Computed values

At the DFT-HSE06 level, AlBNP (space group Pmc21) shows a calculated band gap of 1.64 eV.
According to DFT-HSE06, ordered Mg0.75Hg0.25Te (space group P-43m) (under 6 GPa pressure) has a calculated band gap of 2.19 eV.
At the DFT-HSE06 level, SrHOBr (space group P63mc) (on the lattice of SrHOCl) shows a calculated band gap of 6.22 eV.
According to DFT-HSE06, IrSbTe (space group P213) has a calculated band gap of 1.29 eV.
According to DFT-HSE06, YAgSe2 (space group C2/m) (+0.5% biaxial strain in the (010) plane) has a calculated band gap of 2.64 eV.
According to DFT-r2SCAN, LiPbTeF (space group P4/nmm) (under 6 GPa pressure) has a calculated band gap of 1.32 eV.
At the DFT (LDA) level, GaAl2BN4 (space group I-42m) (under 3 GPa pressure) shows a calculated band gap of 3.06 eV.
At the DFT-HSE06 level, V4C2AsSe (space group P-6m2) (fixed Ti4C2AsSe cell) shows a calculated band gap of 0.00 eV.
At the CAM-B3LYP level, Sn2AsPS6 (space group R3) shows a calculated band gap of 4.46 eV.
According to DFT-PBEsol, RbSnP (space group R3m) (on the lattice of KSnP) has a calculated band gap of 0.78 eV.
At the TASK level, InGaAlAs3 (space group P3m1) (+3% uniaxial strain parallel to [0001]) shows a calculated band gap of 1.03 eV.
According to PBE0, RbAuSe2O8 (space group P-1) has a calculated band gap of 4.40 eV.